Formula & Case & Functional & Remark & Result \\
\hline
monoclinic HfO$_2$ & sulfur-on-oxygen substitution, oxygen site having 3 hafnium neighbours, mean distance 2.08 Å, excess of spin-up over spin-down worth 0 μB at charge +8 and 1 μB at charge +7 & HSE06 & it has rearranged away from the named sites; the same atoms are lower as another defect; one charge is never the lowest (negative U); an unsure charge correction; the carrier changes its orbital on the way; one vibration describes it poorly; the host also self-traps holes; such barriers missed their lab check, and real ones can be far lower & classical hole-capture energy barrier from the crossing of the configuration-coordinate curves, initial charge +7 0.41 eV; Marcus-theory energy barrier to hole capture, initial charge +7 0.20 eV \\
antimony interstitial in hydrogenated SiCN glass, 39 at.% hydrogen & mean over the most stable site of each cell & HSE06 on r2SCAN geometries & not checked against measurements; the glass is a bond-switching model & (2+/+) thermodynamic transition level above the valence band edge 0.36 eV; (+/0) thermodynamic transition level above the valence band edge 1.60 eV; (0/−) thermodynamic transition level above the valence band edge 2.72 eV \\